Simulation summary

Q: What does RPBE + dilute-defect thermodynamics give for tetragonal Al2Cu (#140) (0.2 at.% Cu-rich) (remark: the same calculation in r2SCAN missed its lab check on diffusion in compounds; a lower path may exist)?
A: The effective activation energy at 300 °C of diffusion by the Cu antisite-vacancy pair, formation plus migration (along c) is 1.41 eV.